Simulation summary

| Crystal | Method | Remark | Result |
|---|---|---|---|
| gas-phase dissociative ionization e⁻ + MnMe → Mn + CH3⁺ + 2 e⁻ | r2SCAN-D4//ωB97X-D3(BJ) | not checked against measurements; a ground state's spin is unsure | thermochemical threshold energy at 0 K 11.82 eV |
| h-BN monolayer, free-standing, with a 21.8° tilt grain boundary of 5- and 7-membered rings with like-atom B-B bonds, and one In atom | HSE06+rVV10 on r2SCAN+rVV10 geometries | not checked against measurements | barrier to pass through the sheet from where it lands (from above) 7.02 eV; barrier to pass through the sheet from where it lands (from below) 6.92 eV |